Calculated properties

| formula | space group | system | theory | remark | computed energy band gap [eV] | lab value |
|---|---|---|---|---|---|---|
| ordered Hg0.5Zn0.5Se0.5Te0.5 | Pmn21, no. 31 | +1% [100] uniaxial strain | r2SCAN meta-GGA | doubtful: the gap is so narrow that the bands may be crossed or inverted | 0.12 | - |
| AgC2N3 | Pnma, no. 62 | biaxially strained by +3% in the (001) plane, cell otherwise fixed | SCAN | - | 4.00 | - |
| Mg14Si5O24 | Pbam | +2% biaxial strain in the (001) plane, other dimensions held | r2SCAN-L | - | 5.02 | - |
| ZrTe | P-6m2, no. 187 | -3% [1-100] uniaxial strain | GGA-PBEsol | - | 0.00 | - |
| ZrTe2O6 | P-3m1, no. 164 | - | GW (G0W0 from r2SCAN) | - | 5.27 | - |
| chalcopyrite CdSiAs2 | I-42d, no. 122 | biaxially strained by -2.25% in the (100) plane, cell otherwise fixed | revM06 | - | 2.88 | unstrained CdSiAs2 (chalcopyrite, I-42d): band gap 1.55 eV (298 K, direct) |
| Y4N2STeSe | P1, no. 1 | - | HSE06 hybrid DFT | - | 1.84 | - |
| Mg3Hg2Se5 | R3m | on the lattice of Cd3Hg2Se5 | HSE06 hybrid DFT | - | 0.91 | - |